Compound  Space group  Case  Theory  Calculated band gap [eV]
Pb4CdS4Te  I4/m  -  HSE06 hybrid DFT  1.23
MgZn₃S₃Te  No. 156  -  vdW-DF3-opt1  0.23
ScGaAl₂As₄  No. 12  -  revTPSS  0.00
Rb₂PdH₆  No. 225  (001) biaxial strain, ε = +0.5%  HSE06 hybrid DFT  4.53